Calculated properties

crystal	space group	system	functional	result
HfTi4ZrN6	P4/mmm	-	DFT (PBEsol)	elastic constant C33 583.9 GPa; elastic constant C44 144.5 GPa; Poisson's ratio (Hill average) 0.233; longitudinal speed of sound in a polycrystal 8.392 km/s; transverse speed of sound in a polycrystal 4.953 km/s; elastic Debye temperature 753.3 K
FeB-type titanium monosilicide	-	(100) plane strained biaxially by +1.6%, remaining dimensions unchanged	v2-sregTM	density of states within about 0.2 eV of the Fermi level 0.308 states/eV per atom
Cs3Au2I	P4/mmm	-	DFT (PBEsol)	elastic Debye temperature 109.8 K
BeZnGe2Bi4	I-4	-	DFT-LDA	calculated band gap 0.00 eV